First-principles data

wurtzite AlN, zirconium-zinc pair (Zr_Al–Zn_Al), in its lowest form at each charge
functional: DD-r2SCAN
remark: not checked against measurements
relaxation volume (charge 0): 12.0 Å³
slope of the formation energy with tensile biaxial strain in the (001) plane (charge 0): -306 meV/%
slope of the formation energy with tensile strain under uniaxial stress along [100] (charge 0, minimum over orientations): -110 meV/%
slope of the formation energy with tensile strain under uniaxial stress along [100] (charge 0, maximum over orientations): -107 meV/%

monoclinic HfO2 in P21/c, N on O's site next to Sc on Hf's site, in its lowest form at each charge
functional: DD-r2SCAN
remark: the spin is unsure; not checked against measurements
relaxation volume (charge +2, Fermi level at the valence band top): 0.9 Å³
relaxation volume (charge +2, Fermi level at the conduction band bottom): 3.4 Å³
slope of the formation energy with tensile biaxial strain in the (001) plane (charge +2, Fermi level at the valence band top): -26 meV/%
slope of the formation energy with tensile strain under uniaxial stress along [100] (charge +2, Fermi level at the valence band top): -18 meV/%

zinc blende GaP, antimony replacing gallium (Sb_Ga), in its lowest form at each charge
functional: DD-r2SCAN
remark: not checked against measurements
relaxation volume (charge 0): 18.1 Å³
slope of the formation energy with tensile biaxial strain in the (001) plane (charge 0): -118 meV/%
slope of the formation energy with tensile strain under uniaxial stress along [110] (charge 0): -58 meV/%

wurtzite GaN, zinc-fluorine pair (Zn_Ga–F_N), in its lowest form at each charge
functional: r²SCAN
remark: not checked against measurements
relaxation volume (charge -1, Fermi level at the valence band top): 6.1 Å³
relaxation volume (charge -1, Fermi level at the conduction band bottom): 0.4 Å³
slope of the formation energy with tensile biaxial strain in the (001) plane (charge -1, Fermi level at the valence band top): -15 meV/%
slope of the formation energy with tensile strain under uniaxial stress along [100] (charge -1, Fermi level at the valence band top, minimum over orientations): -47 meV/%
slope of the formation energy with tensile strain under uniaxial stress along [100] (charge -1, Fermi level at the valence band top, maximum over orientations): 56 meV/%

c-BN, titanium replacing boron (Ti_B), in its lowest form at each charge
functional: r²SCAN
remark: not checked against measurements
relaxation volume (charge -1, Fermi level at the valence band top): 13.4 Å³
relaxation volume (charge -1, Fermi level at the conduction band bottom): 12.8 Å³
slope of the formation energy with tensile biaxial strain in the (001) plane (charge -1, Fermi level at the valence band top): -514 meV/%
slope of the formation energy with tensile strain under uniaxial stress along [110] (charge -1, Fermi level at the valence band top): -259 meV/%

diamond cubic Si in Fd3̄m, no. 227, platinum-arsenic pair (Pt_Si–As_Si), in its lowest form at each charge
functional: DD-r2SCAN
remark: the spin is unsure
relaxation volume (charge -1, Fermi level at the valence band top): 0.4 Å³
relaxation volume (charge -1, Fermi level at the conduction band bottom): 3.1 Å³
slope of the formation energy with tensile biaxial strain in the (001) plane (charge -1, Fermi level at the valence band top, minimum over orientations): -107 meV/%
slope of the formation energy with tensile biaxial strain in the (001) plane (charge -1, Fermi level at the valence band top, maximum over orientations): 49 meV/%
slope of the formation energy with tensile strain under uniaxial stress along [110] (charge -1, Fermi level at the valence band top, minimum over orientations): -65 meV/%
slope of the formation energy with tensile strain under uniaxial stress along [110] (charge -1, Fermi level at the valence band top, maximum over orientations): 77 meV/%

α-Al2O3 in R-3c, F on O's site next to Hf on Al's site, in its lowest form at each charge
functional: DD-r2SCAN
remark: not checked against measurements
relaxation volume (charge 0): 17.7 Å³
slope of the formation energy with tensile biaxial strain in the (001) plane (charge 0): -571 meV/%
slope of the formation energy with tensile strain under uniaxial stress along [100] (charge 0, minimum over orientations): -213 meV/%
slope of the formation energy with tensile strain under uniaxial stress along [100] (charge 0, maximum over orientations): -181 meV/%

orthorhombic RhSi in Pnma, no. 62, iodine at an interstitial site (Iᵢ), most stable site, I takes a site of Si and pushes that atom out, I next to 6 Rh and 4 Si, host Si displaced off the lattice sites
functional: r²SCAN
remark: rough, from a coarse k-mesh
relaxation volume: 28.6 Å³

zinc blende InP in F4̄3m, no. 216, chromium replacing indium (Cr_In), in its lowest form at each charge
functional: r²SCAN
relaxation volume (charge 0): -12.4 Å³
slope of the formation energy with tensile biaxial strain in the (001) plane (charge 0, minimum over orientations): 16 meV/%
slope of the formation energy with tensile biaxial strain in the (001) plane (charge 0, maximum over orientations): 64 meV/%
slope of the formation energy with tensile strain under uniaxial stress along [110] (charge 0, minimum over orientations): -20 meV/%
slope of the formation energy with tensile strain under uniaxial stress along [110] (charge 0, maximum over orientations): 36 meV/%

hexagonal Hf in P6₃/mmc, no. 194, boron diffusing interstitially, at the highest saddle for diffusion in three dimensions, B next to 6 Hf
functional: r²SCAN
remark: rough, from a coarse k-mesh
relaxation volume: 9.9 Å³

CuAu-I ordered InGaAs2 in P-4m2, interstitial vanadium (V, which isn't a vacancy), an ordered alloy, in the lowest form on its migration path
functional: r²SCAN
remark: not checked against measurements
relaxation volume (charge +2, Fermi level at the valence band top): 12.4 Å³
relaxation volume (charge +2, Fermi level at the conduction band bottom): 43.2 Å³

zinc blende ZnSe in F4̄3m, no. 216, zinc–selenium divacancy (Vac_Zn–Vac_Se), in its lowest form at each charge
functional: HSE06
remark: not checked against measurements
relaxation volume (charge -2, Fermi level at the valence band top): -37.8 Å³
relaxation volume (charge -2, Fermi level at the conduction band bottom): -60.9 Å³
slope of the formation energy with tensile biaxial strain in the (001) plane (charge -2, Fermi level at the valence band top): 125 meV/%
slope of the formation energy with tensile strain under uniaxial stress along [110] (charge -2, Fermi level at the valence band top, minimum over orientations): 39 meV/%
slope of the formation energy with tensile strain under uniaxial stress along [110] (charge -2, Fermi level at the valence band top, maximum over orientations): 86 meV/%

beta-Si₃N₄ in P6₃/m, no. 176, phosphorus-magnesium pair (P_Si–Mg_Si), in its lowest form at each charge
functional: r²SCAN
remark: not checked against measurements
relaxation volume (charge 0): 6.4 Å³

α-quartz SiO2 in P3221, Ge on Si's site next to interstitial F, in its lowest form at each charge
functional: r²SCAN
remark: not checked against measurements
relaxation volume (charge -1, Fermi level at the valence band top): 23.4 Å³
relaxation volume (charge -1, Fermi level at the conduction band bottom): 8.5 Å³
slope of the formation energy with tensile biaxial strain in the (001) plane (charge -1, Fermi level at the valence band top): -146 meV/%
slope of the formation energy with tensile strain under uniaxial stress along [100] (charge -1, Fermi level at the valence band top, minimum over orientations): -74 meV/%
slope of the formation energy with tensile strain under uniaxial stress along [100] (charge -1, Fermi level at the valence band top, maximum over orientations): -36 meV/%

wurtzite ZnO, tin-nitrogen pair (Sn_Zn–N_O), in its lowest form at each charge
functional: r²SCAN
remark: not checked against measurements
relaxation volume (charge +1, Fermi level at the valence band top): 9.8 Å³
relaxation volume (charge +1, Fermi level at the conduction band bottom): 11.5 Å³
slope of the formation energy with tensile biaxial strain in the (001) plane (charge +1, Fermi level at the valence band top): -110 meV/%
slope of the formation energy with tensile strain under uniaxial stress along [100] (charge +1, Fermi level at the valence band top, minimum over orientations): -30 meV/%
slope of the formation energy with tensile strain under uniaxial stress along [100] (charge +1, Fermi level at the valence band top, maximum over orientations): -28 meV/%

C in Fd-3m, Al on C's site next to N on C's site, in its lowest form at each charge
functional: DD-r2SCAN
relaxation volume (charge +1, Fermi level at the valence band top): 9.3 Å³
relaxation volume (charge +1, Fermi level at the conduction band bottom): 10.2 Å³
slope of the formation energy with tensile biaxial strain in the (001) plane (charge +1, Fermi level at the valence band top, minimum over orientations): -524 meV/%
slope of the formation energy with tensile biaxial strain in the (001) plane (charge +1, Fermi level at the valence band top, maximum over orientations): -471 meV/%
slope of the formation energy with tensile strain under uniaxial stress along [110] (charge +1, Fermi level at the valence band top, minimum over orientations): -282 meV/%
slope of the formation energy with tensile strain under uniaxial stress along [110] (charge +1, Fermi level at the valence band top, maximum over orientations): -212 meV/%

rutile GeO₂ in P4₂/mnm, no. 136, sulfur at an interstitial site (Sᵢ), in the lowest form on its migration path
functional: PBEsol
remark: a rival form or path lies close; not checked against measurements
relaxation volume (charge 0): 23.0 Å³

hexagonal La₂O₃ in P3̄m1, no. 164, nitrogen-aluminum pair (N_O–Al_La), in its lowest form at each charge
functional: DD-r2SCAN
remark: not checked against measurements
relaxation volume (charge -1, Fermi level at the valence band top): -2.3 Å³
relaxation volume (charge -1, Fermi level at the conduction band bottom): -2.8 Å³
slope of the formation energy with tensile biaxial strain in the (001) plane (charge -1, Fermi level at the valence band top): 163 meV/%
slope of the formation energy with tensile strain under uniaxial stress along [100] (charge -1, Fermi level at the valence band top, minimum over orientations): 30 meV/%
slope of the formation energy with tensile strain under uniaxial stress along [100] (charge -1, Fermi level at the valence band top, maximum over orientations): 32 meV/%

hafnon (HfSiO₄), lanthanum-boron pair (La_Hf–B_Si), in its lowest form at each charge
functional: r²SCAN
remark: not checked against measurements
relaxation volume (charge 0): 12.0 Å³
slope of the formation energy with tensile biaxial strain in the (001) plane (charge 0): -165 meV/%
slope of the formation energy with tensile strain under uniaxial stress along [100] (charge 0, minimum over orientations): -89 meV/%
slope of the formation energy with tensile strain under uniaxial stress along [100] (charge 0, maximum over orientations): -68 meV/%

4H-SiC in P6₃mc, no. 186, magnesium-chlorine pair (Mg_Si–Cl_C), in its lowest form at each charge
functional: DD-r2SCAN
remark: not checked against measurements
relaxation volume (charge +1, Fermi level at the valence band top): 15.4 Å³
relaxation volume (charge +1, Fermi level at the conduction band bottom): 15.8 Å³
slope of the formation energy with tensile biaxial strain in the (001) plane (charge +1, Fermi level at the valence band top): -429 meV/%
slope of the formation energy with tensile strain under uniaxial stress along [100] (charge +1, Fermi level at the valence band top, minimum over orientations): -216 meV/%
slope of the formation energy with tensile strain under uniaxial stress along [100] (charge +1, Fermi level at the valence band top, maximum over orientations): -149 meV/%

cubic Al₃Lu in Pm3̄m, no. 221, single additional Lu atom, having taken the site of one Al, which it pushed off
functional: r²SCAN
remark: another form may be the real one
relaxation volume (216-site supercell): 41.0 Å³
distance from the defect atom to the nearest Al atom: 2.94 Å

rutile SnO₂ in P4₂/mnm, no. 136, zinc-nitrogen pair (Zn_Sn–N_O), in its lowest form at each charge
functional: DD-r2SCAN
remark: not checked against measurements
relaxation volume (charge +2, Fermi level at the valence band top): 5.5 Å³
relaxation volume (charge +2, Fermi level at the conduction band bottom): 22.7 Å³

bixbyite Y₂O₃, silver at an interstitial site (Agᵢ), in the lowest form on its migration path
functional: r²SCAN
remark: a rival form or path lies close; not checked against measurements
relaxation volume (charge +1, Fermi level at the valence band top): 12.0 Å³
relaxation volume (charge +1, Fermi level at the conduction band bottom): 16.4 Å³

trigonal Ni₂Al₃ in P3̄m1, no. 164, bound Br–vacancy pair, with the vacancy on the Al site,, the lowest of the inequivalent Al sites, Br next to 5 Ni and 3 Al
functional: r²SCAN
remark: rough, from a coarse k-mesh
relaxation volume: 7.8 Å³

wurtzite BeO, lithium-lithium pair (Li_Be–Li_Be), in its lowest form at each charge
functional: HSEsol
remark: not checked against measurements
relaxation volume (charge +1, Fermi level at the valence band top): 11.5 Å³
relaxation volume (charge +1, Fermi level at the conduction band bottom): 19.5 Å³
slope of the formation energy with tensile biaxial strain in the (001) plane (charge +1, Fermi level at the valence band top): -154 meV/%
slope of the formation energy with tensile strain under uniaxial stress along [100] (charge +1, Fermi level at the valence band top, minimum over orientations): -123 meV/%
slope of the formation energy with tensile strain under uniaxial stress along [100] (charge +1, Fermi level at the valence band top, maximum over orientations): 45 meV/%

monoclinic ZrO₂, strontium-niobium pair (Sr_Zr–Nb_Zr), in its lowest form at each charge
functional: HSE06
remark: not checked against measurements
relaxation volume (charge -1, Fermi level at the valence band top): 9.1 Å³
relaxation volume (charge -1, Fermi level at the conduction band bottom): 9.7 Å³
slope of the formation energy with tensile biaxial strain in the (001) plane (charge -1, Fermi level at the valence band top): -186 meV/%
slope of the formation energy with tensile strain under uniaxial stress along [100] (charge -1, Fermi level at the valence band top): -85 meV/%

HfZrO₄ in Pc, no. 7, titanium-gallium pair (Ti_Hf–Ga_Hf), an ordered alloy, in its lowest form at each charge
functional: HSE06
remark: not checked against measurements
relaxation volume (charge -1, Fermi level at the valence band top): -1.8 Å³
relaxation volume (charge -1, Fermi level at the conduction band bottom): -3.6 Å³
slope of the formation energy with tensile biaxial strain in the (001) plane (charge -1, Fermi level at the valence band top): 6 meV/%
slope of the formation energy with tensile strain under uniaxial stress along [100] (charge -1, Fermi level at the valence band top): -30 meV/%

c-BAs, nitrogen at an interstitial site (Nᵢ), in the lowest form on its migration path
functional: r²SCAN
remark: not checked against measurements
relaxation volume (charge +1, Fermi level at the valence band top): 13.1 Å³
relaxation volume (charge +1, Fermi level at the conduction band bottom): 11.9 Å³

zinc-blende GaSb in F-43m, Co on Ga's site, in its lowest form at each charge
functional: r²SCAN
remark: not checked against measurements
relaxation volume (charge -1, Fermi level at the valence band top): -7.9 Å³
relaxation volume (charge -1, Fermi level at the conduction band bottom): -30.5 Å³
slope of the formation energy with tensile biaxial strain in the (001) plane (charge -1, Fermi level at the valence band top): 30 meV/%
slope of the formation energy with tensile strain under uniaxial stress along [110] (charge -1, Fermi level at the valence band top): 15 meV/%

hexagonal ZrB₂ in P6/mmm, no. 191, oxygen diffusing interstitially, at the highest saddle for diffusion in three dimensions, O next to 2 B and 3 Zr
functional: r²SCAN
remark: rough, from a coarse k-mesh
relaxation volume: 10.7 Å³

sinoite (Si₂N₂O), vacancy-boron pair (Vac_O–B_Si), in its lowest form at each charge
functional: DD-r2SCAN
remark: not checked against measurements
relaxation volume (charge +1, Fermi level at the valence band top): -3.5 Å³
relaxation volume (charge +1, Fermi level at the conduction band bottom): 6.7 Å³
slope of the formation energy with tensile biaxial strain in the (001) plane (charge +1, Fermi level at the valence band top): 24 meV/%
slope of the formation energy with tensile strain under uniaxial stress along [100] (charge +1, Fermi level at the valence band top): 24 meV/%

C-type Sc₂O₃, zirconium-aluminum pair (Zr_Sc–Al_Sc), in its lowest form at each charge
functional: r²SCAN
remark: not checked against measurements
relaxation volume (charge 0): -5.0 Å³